Relaxed structures from a DFT study of RuSi (Pm-3m); in uniaxial strain normal to (111)

They can include metastable forms, forms that only their symmetry keeps from distorting, and reference structures, such as a clean host or a free molecule. Many lattices were held, and may come from another functional.

The crystal (RuSi), relaxed in r2SCAN with its uniaxial tensile strain held at 1.2% and no other strain:
{"group": "R-3m", "cell": {"a": 4.12, "c": 5.106}, "sites": [["Ru", "3a", 0, 0, 0], ["Si", "3b", 0, 0, 0.5]]}

The crystal (RuSi), relaxed in r2SCAN with its uniaxial tensile strain held at 3% and no other strain:
{"group": "R-3m", "cell": {"a": 4.12, "c": 5.197}, "sites": [["Ru", "3a", 0, 0, 0], ["Si", "3b", 0, 0, 0.5]]}

The crystal (RuSi), relaxed in r2SCAN with its uniaxial tensile strain held at 6% and no other strain:
{"group": "R-3m", "cell": {"a": 4.12, "c": 5.348}, "sites": [["Ru", "3a", 0, 0, 0], ["Si", "3b", 0, 0, 0.5]]}

The crystal (RuSi), relaxed in r2SCAN with its uniaxial tensile strain held at 9% and no other strain:
{"group": "R-3m", "cell": {"a": 4.12, "c": 5.5}, "sites": [["Ru", "3a", 0, 0, 0], ["Si", "3b", 0, 0, 0.5]]}

The crystal (RuSi), relaxed in r2SCAN with its uniaxial tensile strain held at 12% and no other strain:
{"group": "R-3m", "cell": {"a": 4.12, "c": 5.651}, "sites": [["Ru", "3a", 0, 0, 0], ["Si", "3b", 0, 0, 0.5]]}

The crystal (RuSi), relaxed in r2SCAN with its uniaxial tensile strain held at 15% and no other strain:
{"group": "R-3m", "cell": {"a": 4.12, "c": 5.803}, "sites": [["Ru", "3a", 0, 0, 0], ["Si", "3b", 0, 0, 0.5]]}

The crystal (RuSi), relaxed in r2SCAN with its uniaxial tensile strain held at 18% and no other strain:
{"group": "R-3m", "cell": {"a": 4.12, "c": 5.954}, "sites": [["Ru", "3a", 0, 0, 0], ["Si", "3b", 0, 0, 0.5]]}

The crystal (RuSi), relaxed in r2SCAN with its uniaxial tensile strain held at 21% and no other strain:
{"group": "R-3m", "cell": {"a": 4.12, "c": 6.105}, "sites": [["Ru", "3a", 0, 0, 0], ["Si", "3b", 0, 0, 0.5]]}

The crystal (RuSi), relaxed in r2SCAN with its uniaxial tensile strain held at 24% and no other strain:
{"group": "R-3m", "cell": {"a": 4.12, "c": 6.257}, "sites": [["Ru", "3a", 0, 0, 0], ["Si", "3b", 0, 0, 0.5]]}

The crystal (RuSi), relaxed in r2SCAN with its uniaxial tensile strain held at 27% and no other strain:
{"group": "R-3m", "cell": {"a": 4.12, "c": 6.408}, "sites": [["Ru", "3a", 0, 0, 0], ["Si", "3b", 0, 0, 0.5]]}

The crystal (RuSi), relaxed in r2SCAN with its uniaxial tensile strain held at 30% and no other strain:
{"group": "R-3m", "cell": {"a": 4.12, "c": 6.559}, "sites": [["Ru", "3a", 0, 0, 0], ["Si", "3b", 0, 0, 0.5]]}

The crystal (RuSi), relaxed in r2SCAN with its uniaxial tensile strain held at 33% and no other strain:
{"group": "R-3m", "cell": {"a": 4.12, "c": 6.711}, "sites": [["Ru", "3a", 0, 0, 0], ["Si", "3b", 0, 0, 0.5]]}

The crystal (RuSi), relaxed in r2SCAN with its uniaxial tensile strain held at 36% and no other strain:
{"group": "R-3m", "cell": {"a": 4.12, "c": 6.862}, "sites": [["Ru", "3a", 0, 0, 0], ["Si", "3b", 0, 0, 0.5]]}

The crystal (RuSi), relaxed in r2SCAN with its uniaxial tensile strain held at 39% and no other strain:
{"group": "R-3m", "cell": {"a": 4.12, "c": 7.014}, "sites": [["Ru", "3a", 0, 0, 0], ["Si", "3b", 0, 0, 0.5]]}

The crystal (RuSi), relaxed in r2SCAN with its uniaxial tensile strain held at 42% and no other strain:
{"group": "R-3m", "cell": {"a": 4.12, "c": 7.165}, "sites": [["Ru", "3a", 0, 0, 0], ["Si", "3b", 0, 0, 0.5]]}

The crystal (RuSi), relaxed in r2SCAN with its uniaxial tensile strain held at 45% and no other strain:
{"group": "R-3m", "cell": {"a": 4.12, "c": 7.316}, "sites": [["Ru", "3a", 0, 0, 0], ["Si", "3b", 0, 0, 0.5]]}

The crystal (RuSi), relaxed in r2SCAN with its uniaxial tensile strain held at 48% and no other strain:
{"group": "R-3m", "cell": {"a": 4.12, "c": 7.468}, "sites": [["Ru", "3a", 0, 0, 0], ["Si", "3b", 0, 0, 0.5]]}

The crystal (RuSi), relaxed in r2SCAN with its uniaxial tensile strain held at 51% and no other strain:
{"group": "R-3m", "cell": {"a": 4.12, "c": 7.619}, "sites": [["Ru", "3a", 0, 0, 0], ["Si", "3b", 0, 0, 0.5]]}

The crystal (RuSi), relaxed in r2SCAN with its uniaxial tensile strain held at 54% and no other strain:
{"group": "R-3m", "cell": {"a": 4.12, "c": 7.77}, "sites": [["Ru", "3a", 0, 0, 0], ["Si", "3b", 0, 0, 0.5]]}

The crystal (RuSi), relaxed in r2SCAN with its uniaxial tensile strain held at 57% and no other strain:
{"group": "R-3m", "cell": {"a": 4.12, "c": 7.922}, "sites": [["Ru", "3a", 0, 0, 0], ["Si", "3b", 0, 0, 0.5]]}

The crystal (RuSi), relaxed in r2SCAN with its uniaxial tensile strain held at 60% and no other strain:
{"group": "R-3m", "cell": {"a": 4.12, "c": 8.073}, "sites": [["Ru", "3a", 0, 0, 0], ["Si", "3b", 0, 0, 0.5]]}

The crystal (RuSi), relaxed in r2SCAN with its uniaxial tensile strain held at 63% and no other strain:
{"group": "R-3m", "cell": {"a": 4.12, "c": 8.225}, "sites": [["Ru", "3a", 0, 0, 0], ["Si", "3b", 0, 0, 0.5]]}

The crystal (RuSi), relaxed in r2SCAN with its uniaxial tensile strain held at 66% and no other strain:
{"group": "R-3m", "cell": {"a": 4.12, "c": 8.376}, "sites": [["Ru", "3a", 0, 0, 0], ["Si", "3b", 0, 0, 0.5]]}

The crystal (RuSi), relaxed in r2SCAN with its uniaxial tensile strain held at 69% and no other strain:
{"group": "R-3m", "cell": {"a": 4.12, "c": 8.527}, "sites": [["Ru", "3a", 0, 0, 0], ["Si", "3b", 0, 0, 0.5]]}

The crystal (RuSi), relaxed in r2SCAN with its uniaxial tensile strain held at 72% and no other strain:
{"group": "R-3m", "cell": {"a": 4.12, "c": 8.679}, "sites": [["Ru", "3a", 0, 0, 0], ["Si", "3b", 0, 0, 0.5]]}

The crystal (RuSi), relaxed in PBEsol with its uniaxial tensile strain held at 1.2% and no other strain:
{"group": "R-3m", "cell": {"a": 4.117, "c": 5.102}, "sites": [["Ru", "3a", 0, 0, 0], ["Si", "3b", 0, 0, 0.5]]}

The crystal (RuSi), relaxed in PBEsol with its uniaxial tensile strain held at 3% and no other strain:
{"group": "R-3m", "cell": {"a": 4.117, "c": 5.193}, "sites": [["Ru", "3a", 0, 0, 0], ["Si", "3b", 0, 0, 0.5]]}

The crystal (RuSi), relaxed in PBEsol with its uniaxial tensile strain held at 6% and no other strain:
{"group": "R-3m", "cell": {"a": 4.117, "c": 5.344}, "sites": [["Ru", "3a", 0, 0, 0], ["Si", "3b", 0, 0, 0.5]]}

The crystal (RuSi), relaxed in PBEsol with its uniaxial tensile strain held at 9% and no other strain:
{"group": "R-3m", "cell": {"a": 4.117, "c": 5.496}, "sites": [["Ru", "3a", 0, 0, 0], ["Si", "3b", 0, 0, 0.5]]}

The crystal (RuSi), relaxed in PBEsol with its uniaxial tensile strain held at 12% and no other strain:
{"group": "R-3m", "cell": {"a": 4.117, "c": 5.647}, "sites": [["Ru", "3a", 0, 0, 0], ["Si", "3b", 0, 0, 0.5]]}

The crystal (RuSi), relaxed in PBEsol with its uniaxial tensile strain held at 15% and no other strain:
{"group": "R-3m", "cell": {"a": 4.117, "c": 5.798}, "sites": [["Ru", "3a", 0, 0, 0], ["Si", "3b", 0, 0, 0.5]]}

The crystal (RuSi), relaxed in PBEsol with its uniaxial tensile strain held at 18% and no other strain:
{"group": "R-3m", "cell": {"a": 4.117, "c": 5.949}, "sites": [["Ru", "3a", 0, 0, 0], ["Si", "3b", 0, 0, 0.5]]}

The crystal (RuSi), relaxed in PBEsol with its uniaxial tensile strain held at 21% and no other strain:
{"group": "R-3m", "cell": {"a": 4.117, "c": 6.101}, "sites": [["Ru", "3a", 0, 0, 0], ["Si", "3b", 0, 0, 0.5]]}

The crystal (RuSi), relaxed in PBEsol with its uniaxial tensile strain held at 24% and no other strain:
{"group": "R-3m", "cell": {"a": 4.117, "c": 6.252}, "sites": [["Ru", "3a", 0, 0, 0], ["Si", "3b", 0, 0, 0.5]]}

The crystal (RuSi), relaxed in PBEsol with its uniaxial tensile strain held at 27% and no other strain:
{"group": "R-3m", "cell": {"a": 4.117, "c": 6.403}, "sites": [["Ru", "3a", 0, 0, 0], ["Si", "3b", 0, 0, 0.5]]}

The crystal (RuSi), relaxed in PBEsol with its uniaxial tensile strain held at 30% and no other strain:
{"group": "R-3m", "cell": {"a": 4.117, "c": 6.555}, "sites": [["Ru", "3a", 0, 0, 0], ["Si", "3b", 0, 0, 0.5]]}

The crystal (RuSi), relaxed in PBEsol with its uniaxial tensile strain held at 33% and no other strain:
{"group": "R-3m", "cell": {"a": 4.117, "c": 6.706}, "sites": [["Ru", "3a", 0, 0, 0], ["Si", "3b", 0, 0, 0.5]]}

The crystal (RuSi), relaxed in PBEsol with its uniaxial tensile strain held at 36% and no other strain:
{"group": "R-3m", "cell": {"a": 4.117, "c": 6.857}, "sites": [["Ru", "3a", 0, 0, 0], ["Si", "3b", 0, 0, 0.5]]}

The crystal (RuSi), relaxed in PBEsol with its uniaxial tensile strain held at 39% and no other strain:
{"group": "R-3m", "cell": {"a": 4.117, "c": 7.008}, "sites": [["Ru", "3a", 0, 0, 0], ["Si", "3b", 0, 0, 0.5]]}

The crystal (RuSi), relaxed in PBEsol with its uniaxial tensile strain held at 42% and no other strain:
{"group": "R-3m", "cell": {"a": 4.117, "c": 7.16}, "sites": [["Ru", "3a", 0, 0, 0], ["Si", "3b", 0, 0, 0.5]]}

The crystal (RuSi), relaxed in PBEsol with its uniaxial tensile strain held at 45% and no other strain:
{"group": "R-3m", "cell": {"a": 4.117, "c": 7.311}, "sites": [["Ru", "3a", 0, 0, 0], ["Si", "3b", 0, 0, 0.5]]}

The crystal (RuSi), relaxed in PBEsol with its uniaxial tensile strain held at 48% and no other strain:
{"group": "R-3m", "cell": {"a": 4.117, "c": 7.462}, "sites": [["Ru", "3a", 0, 0, 0], ["Si", "3b", 0, 0, 0.5]]}

The crystal (RuSi), relaxed in PBEsol with its uniaxial tensile strain held at 51% and no other strain:
{"group": "R-3m", "cell": {"a": 4.117, "c": 7.613}, "sites": [["Ru", "3a", 0, 0, 0], ["Si", "3b", 0, 0, 0.5]]}

The crystal (RuSi), relaxed in PBEsol with its uniaxial tensile strain held at 54% and no other strain:
{"group": "R-3m", "cell": {"a": 4.117, "c": 7.765}, "sites": [["Ru", "3a", 0, 0, 0], ["Si", "3b", 0, 0, 0.5]]}

The crystal (RuSi), relaxed in PBEsol with its uniaxial tensile strain held at 57% and no other strain:
{"group": "R-3m", "cell": {"a": 4.117, "c": 7.916}, "sites": [["Ru", "3a", 0, 0, 0], ["Si", "3b", 0, 0, 0.5]]}

The crystal (RuSi), relaxed in PBEsol with its uniaxial tensile strain held at 60% and no other strain:
{"group": "R-3m", "cell": {"a": 4.117, "c": 8.067}, "sites": [["Ru", "3a", 0, 0, 0], ["Si", "3b", 0, 0, 0.5]]}

The crystal (RuSi), relaxed in PBEsol with its uniaxial tensile strain held at 63% and no other strain:
{"group": "R-3m", "cell": {"a": 4.117, "c": 8.218}, "sites": [["Ru", "3a", 0, 0, 0], ["Si", "3b", 0, 0, 0.5]]}

The crystal (RuSi), relaxed in PBEsol with its uniaxial tensile strain held at 66% and no other strain:
{"group": "R-3m", "cell": {"a": 4.117, "c": 8.37}, "sites": [["Ru", "3a", 0, 0, 0], ["Si", "3b", 0, 0, 0.5]]}

The crystal (RuSi), relaxed in RPBE with its uniaxial tensile strain held at 1.2% and no other strain:
{"group": "R-3m", "cell": {"a": 4.17, "c": 5.168}, "sites": [["Ru", "3a", 0, 0, 0], ["Si", "3b", 0, 0, 0.5]]}

The crystal (RuSi), relaxed in RPBE with its uniaxial tensile strain held at 3% and no other strain:
{"group": "R-3m", "cell": {"a": 4.17, "c": 5.26}, "sites": [["Ru", "3a", 0, 0, 0], ["Si", "3b", 0, 0, 0.5]]}

The crystal (RuSi), relaxed in RPBE with its uniaxial tensile strain held at 6% and no other strain:
{"group": "R-3m", "cell": {"a": 4.17, "c": 5.413}, "sites": [["Ru", "3a", 0, 0, 0], ["Si", "3b", 0, 0, 0.5]]}

The crystal (RuSi), relaxed in RPBE with its uniaxial tensile strain held at 9% and no other strain:
{"group": "R-3m", "cell": {"a": 4.17, "c": 5.566}, "sites": [["Ru", "3a", 0, 0, 0], ["Si", "3b", 0, 0, 0.5]]}

The crystal (RuSi), relaxed in RPBE with its uniaxial tensile strain held at 12% and no other strain:
{"group": "R-3m", "cell": {"a": 4.17, "c": 5.72}, "sites": [["Ru", "3a", 0, 0, 0], ["Si", "3b", 0, 0, 0.5]]}

The crystal (RuSi), relaxed in RPBE with its uniaxial tensile strain held at 15% and no other strain:
{"group": "R-3m", "cell": {"a": 4.17, "c": 5.873}, "sites": [["Ru", "3a", 0, 0, 0], ["Si", "3b", 0, 0, 0.5]]}

The crystal (RuSi), relaxed in RPBE with its uniaxial tensile strain held at 18% and no other strain:
{"group": "R-3m", "cell": {"a": 4.17, "c": 6.026}, "sites": [["Ru", "3a", 0, 0, 0], ["Si", "3b", 0, 0, 0.5]]}

The crystal (RuSi), relaxed in RPBE with its uniaxial tensile strain held at 21% and no other strain:
{"group": "R-3m", "cell": {"a": 4.17, "c": 6.179}, "sites": [["Ru", "3a", 0, 0, 0], ["Si", "3b", 0, 0, 0.5]]}

The crystal (RuSi), relaxed in RPBE with its uniaxial tensile strain held at 24% and no other strain:
{"group": "R-3m", "cell": {"a": 4.17, "c": 6.332}, "sites": [["Ru", "3a", 0, 0, 0], ["Si", "3b", 0, 0, 0.5]]}

The crystal (RuSi), relaxed in RPBE with its uniaxial tensile strain held at 27% and no other strain:
{"group": "R-3m", "cell": {"a": 4.17, "c": 6.486}, "sites": [["Ru", "3a", 0, 0, 0], ["Si", "3b", 0, 0, 0.5]]}

The crystal (RuSi), relaxed in RPBE with its uniaxial tensile strain held at 30% and no other strain:
{"group": "R-3m", "cell": {"a": 4.17, "c": 6.639}, "sites": [["Ru", "3a", 0, 0, 0], ["Si", "3b", 0, 0, 0.5]]}

The crystal (RuSi), relaxed in RPBE with its uniaxial tensile strain held at 33% and no other strain:
{"group": "R-3m", "cell": {"a": 4.17, "c": 6.792}, "sites": [["Ru", "3a", 0, 0, 0], ["Si", "3b", 0, 0, 0.5]]}

The crystal (RuSi), relaxed in RPBE with its uniaxial tensile strain held at 36% and no other strain:
{"group": "R-3m", "cell": {"a": 4.17, "c": 6.945}, "sites": [["Ru", "3a", 0, 0, 0], ["Si", "3b", 0, 0, 0.5]]}

The crystal (RuSi), relaxed in RPBE with its uniaxial tensile strain held at 39% and no other strain:
{"group": "R-3m", "cell": {"a": 4.17, "c": 7.098}, "sites": [["Ru", "3a", 0, 0, 0], ["Si", "3b", 0, 0, 0.5]]}

The crystal (RuSi), relaxed in RPBE with its uniaxial tensile strain held at 42% and no other strain:
{"group": "R-3m", "cell": {"a": 4.17, "c": 7.252}, "sites": [["Ru", "3a", 0, 0, 0], ["Si", "3b", 0, 0, 0.5]]}

The crystal (RuSi), relaxed in RPBE with its uniaxial tensile strain held at 45% and no other strain:
{"group": "R-3m", "cell": {"a": 4.17, "c": 7.405}, "sites": [["Ru", "3a", 0, 0, 0], ["Si", "3b", 0, 0, 0.5]]}

The crystal (RuSi), relaxed in RPBE with its uniaxial tensile strain held at 48% and no other strain:
{"group": "R-3m", "cell": {"a": 4.17, "c": 7.558}, "sites": [["Ru", "3a", 0, 0, 0], ["Si", "3b", 0, 0, 0.5]]}

The crystal (RuSi), relaxed in RPBE with its uniaxial tensile strain held at 51% and no other strain:
{"group": "R-3m", "cell": {"a": 4.17, "c": 7.711}, "sites": [["Ru", "3a", 0, 0, 0], ["Si", "3b", 0, 0, 0.5]]}

The crystal (RuSi), relaxed in RPBE with its uniaxial tensile strain held at 54% and no other strain:
{"group": "R-3m", "cell": {"a": 4.17, "c": 7.864}, "sites": [["Ru", "3a", 0, 0, 0], ["Si", "3b", 0, 0, 0.5]]}

The crystal (RuSi), relaxed in RPBE with its uniaxial tensile strain held at 57% and no other strain:
{"group": "R-3m", "cell": {"a": 4.17, "c": 8.018}, "sites": [["Ru", "3a", 0, 0, 0], ["Si", "3b", 0, 0, 0.5]]}

The crystal (RuSi), relaxed in RPBE with its uniaxial tensile strain held at 60% and no other strain:
{"group": "R-3m", "cell": {"a": 4.17, "c": 8.171}, "sites": [["Ru", "3a", 0, 0, 0], ["Si", "3b", 0, 0, 0.5]]}

The crystal (RuSi), relaxed in RPBE with its uniaxial tensile strain held at 63% and no other strain:
{"group": "R-3m", "cell": {"a": 4.17, "c": 8.324}, "sites": [["Ru", "3a", 0, 0, 0], ["Si", "3b", 0, 0, 0.5]]}

The crystal (RuSi), relaxed in RPBE with its uniaxial tensile strain held at 66% and no other strain:
{"group": "R-3m", "cell": {"a": 4.17, "c": 8.477}, "sites": [["Ru", "3a", 0, 0, 0], ["Si", "3b", 0, 0, 0.5]]}

The crystal (RuSi), relaxed in RPBE with its uniaxial tensile strain held at 69% and no other strain:
{"group": "R-3m", "cell": {"a": 4.17, "c": 8.63}, "sites": [["Ru", "3a", 0, 0, 0], ["Si", "3b", 0, 0, 0.5]]}
